DFT results

formula; space group; case; functional; work function φ [eV]
(1 1 0) intermetallic CaScZnGa surface; F-43m; 12.2 Å film; DFT-LDA; 2.85